First-principles data

compound  symmetry  system  theory  remark  net spin moment of the cell [μB]  largest spin moment on one atom [μB]
InGa5As4Sb2  P3m1, No. 156  neutral As on the Ga site (As_{Ga}) (site 2 of 5), supercell size: 36 atoms  r2SCAN0  doubtful  0.500  0.054